Calculated properties

AlMo4N5 in I4/mmm was studied in r2SCAN, where its volume equals 9.7 A^3/atom.